Calculated properties

Task: estimate the PBEsol result for FeZr6Te2 [P-62m] (uniaxial strain ∥ [1-100]: -3%) (remark: doubtful).
Answer: uniaxial stress σ (positive in tension) -4.940 GPa

Task: estimate the LDA result for D022 titanium trialuminide [I4/mmm] (uniaxial strain ∥ [110]: -0.8%) (remark: without LO-TO splitting).
Answer: maximum zone-center phonon frequency (no LO-TO splitting) 370 1/cm

Task: estimate the PBE result for Co8Ta3Ti [P-4m2] (remark: doubtful: it includes the strain energy of another functional's geometry).
Answer: heat of formation -0.2 eV atom⁻¹

Task: estimate the MACE-MPA-0 (machine-learned potential) result for Ca2Na3Cl7 [I4/mmm].
Answer: heat of formation -2.1 eV atom⁻¹